Simulation summary

Compound, Symmetry, System, Method, Remark, Result
TiSnSe4, -, "sheet, +0.75% biaxial strain in its plane", PET-OMAD-S (machine-learned potential), -, E_strain 0.938 meV per atom; average in-plane stress (tensile positive) 0.505 N/m
ordered Mg₀.₂₅Cd₀.₇₅S₀.₅Se₀.₅, Cm, -, PET-OMAD-S (machine-learned potential), -, cell volume per atom 25.8 Å³/atom
HfTiO4, Pc, +1% uniaxial strain along [100], MACE-MPA-0+D3(BJ) (machine-learned potential), -, cell volume per atom 10.9 Å³/atom
As2Sb2SeTe5, Pm, -1% biaxial strain in the (001) plane, SevenNet-0+D3(BJ) (machine-learned potential), -, "E_strain 0.802 meV per atom; average in-plane normal stress (+ tensile, − compressive) -0.439 GPa"
Sn₃TiS₈, R-3m, -, vdW-DF-cx, doubtful: it includes the strain energy of another functional's geometry, formation energy from the elements -0.71 eV/atom
VTa₅C₂N₄, Cm, -, DFT (PBE), -, formation energy from the elements -0.88 eV/atom
MoNbN₂, R-3m, -, PET-OMAD-S (machine-learned potential), doubtful: it relaxed to a cell whose proportions differ from the given one's by over 8%; without LO-TO splitting, highest-frequency Γ mode without LO–TO splitting 553 cm⁻¹
Ga₄Ni₃Ru₄Dy₃, Immm, -, DFT (PBE), -, formation energy from the elements -0.38 eV/atom
Ni₉Fe₂Mn, Cmmm, pressurized to 9 GPa, DFT-LDA, -, calculated electronic band gap 0.00 eV
Cd3F2Br2Cl2, Fmmm, +1% uniaxial strain along [001], DFT (PBE), -, average electron effective mass 0.31 m_0
Al₂LuLaO₆, P4/mmm, -, r2SCAN+rVV10, -, average electron effective mass 0.51 m_0
PrN, Fm-3m, -, r2SCAN meta-GGA, doubtful: the cell isn't fully relaxed, net spin moment 0.98 Bohr magnetons per atom